First-principles data

SrMn2O4 (space group R-3m) was studied in r²SCAN+U+rVV10, where its density equals 4.66 g/cm^3 and its energy relative to competing phases equals 122 meV per atom.
Sc3RhO6 (space group R3) was studied in r²SCAN+rVV10, where its density equals 4.89 g/cm^3, its energy relative to competing phases equals 54 meV per atom and its cohesive energy (E_coh) equals 6.67 eV per atom.
Cs2CuInCl6 (space group P-6m2) was studied in r²SCAN+rVV10, where its density equals 4.00 g/cm^3, its energy relative to competing phases equals 44 meV per atom and its cohesive energy (E_coh) equals 3.31 eV per atom.
Experimentally, Li2BaSnS4 (I-42m) has a density of 3.52 g/cm³ (tetragonal, calculated from X-ray cell). Li2BaSnS4 (space group I-42m) was studied in PBE, where its density equals 3.40 g/cm^3, its energy relative to competing phases equals -35 meV per atom and its cohesive energy (E_coh) equals 3.83 eV per atom.